First-principles data

monoclinic Mg2Ge2P3As (C2) / MN15-L / mean electron effective mass 0.35 electron masses
C15H10O2 (P-1) / rVV10 (remark: doubtful) / mean electron effective mass 3.36 electron masses
monoclinic CdSrBa2Te4 (P2/m) / PBEsol / mean electron effective mass 0.14 electron masses
tetragonal Zn5Hg2Se7 (I-4m2) / PBEsol (remark: doubtful: the gap is so narrow that the bands may be inverted) / mean electron effective mass 0.04 electron masses
triclinic C10H24Cu2N4O8 (P-1) / SCAN+rVV10 (remark: not the ground state; doubtful) / mean electron effective mass 5.27 electron masses
monoclinic C10H10Br2N2Pd (C2/m) / r²SCAN+rVV10 (remark: doubtful) / mean electron effective mass 1.47 electron masses
orthorhombic Ga2Na2SeTe3 (Fmm2), +2.4% (010) biaxial strain / PBEsol / mean electron effective mass 0.24 electron masses
Fe2I5Br (Cm) / r2SCAN (remark: doubtful) / mean electron effective mass 1.65 electron masses